1. Cu2ZnSiSe3S (P1), temperature: 900, bands: hse06, carriers: holes, doping: 19: strained cells' levels (r²SCAN, without spin-orbit coupling) deformation potential constant for holes 1.6 eV
2. LaPtGe (I41md, No. 109): DFT-r2SCAN mass per unit volume 9.76 g/cm^3, signed distance to the hull of all other phases (positive above) -69 meV/atom, crystal binding energy relative to isolated atoms 5.70 eV per atom, D(E_F) 0.56 per eV per atom
3. TiV(PO4)2 (C2/m, No. 12), temperature: 300: Boltzmann equation in the hybrid HSE06 (remark: without scattering by spins, k-mesh untested) directionally averaged HSE06 κ_L at 300 K 16.7 W/(m·K), HSE06 Boltzmann-transport lattice thermal conductivity κ_l along the poorest-conducting direction at 300 K 13.68 W/(m·K), lattice thermal conductivity anisotropy ratio κ_max/κ_min at 300 K (BTE, HSE06) 1.46
4. BaAg2SiSe4 (I-42m, No. 121): r²SCAN+rVV10 calculated E_g 0.67 eV; vs observed: band gap = 1.83 eV (tetragonal)